* Cd2SeTe in Pmn21: r2SCAN meta-GGA calculated band gap 0.82 eV
* O₆Pb₂TiZr in Fm3̄m, #225: vdW-DF (remark: doubtful) hole mass (harmonic mean over directions) 1.692 m_e
* W2SeO9 in P4/mmm: PET-MAD-S 1.6 (machine-learned potential) (remark: without LO-TO splitting) top optical phonon 934 cm-1
* PbGePAs in R3m, on the lattice of PbSnPAs: PBE+D3(BJ) mean distance to the nearest neighbour 2.488 Å, mean distance from the Ge site to its 4 nearest neighbours 2.527 Å
* PtZrSnSe6, sheet, on the lattice of HfZrSnSe6: HSEsol calculated band gap 1.35 eV
* F₂N₂PbSi in Cmmm, #65, external pressure of 7.5 GPa: CHGNet 0.3.0 (machine-learned potential) volume 11.7 Å³/atom
* GeSi₂ in I4̄m2, #119: DFT (PBE) bulk modulus 79 GPa
* In₂S₃ in P6₁, #169, fixed In₂Se₃ cell: PBEsol+D3(BJ) calculated band gap 1.53 eV; vs experiment: unstrained In2S3 (β, I41/amd): band gap = 2.0 eV (direct)
* AsCd₂Cl in P3m1, #156: SevenNet-0 (machine-learned potential) (remark: without LO-TO splitting) top optical phonon 201 cm-1
* Ni4MgPb in P-6m2, at 10 GPa: DFT (PBEsol) volume 12.7 Å³/atom
* Si₃TaV₄ in I4/mcm, #140: rVV10 (remark: doubtful: it includes the strain energy of another functional's geometry) energy of formation -0.39 eV/atom
* HfSnO4 in P-3m1, +2% biaxial strain in the (0001) plane, other dimensions held: GW (G₀W₀@PBE) calculated smallest direct gap 3.436 eV